DFT results

formula	space group	method	ΔH_f [eV atom⁻¹]
orthorhombic Hf4CN3	Pmmm	PBEsol	-1.70
orthorhombic PrWN3	Pna2_1	r2SCANh	-1.12